Task: estimate the optB88-vdW//rev-vdW-DF2 result for NH<sub>3</sub> on ethylbenzene-modified Ru(0001) (1.3 ethylbenzene molecules nm⁻²) (1.59 nm² cell, PhEt: ethylbenzene) (remark: the same calculation in rev-vdW-DF2 missed its lab check on clean surfaces; the clean surface's cell may differ in width).
Answer: change in E<sub>ads</sub> with respect to the pristine surface (positive = less strongly bound) 0.20 eV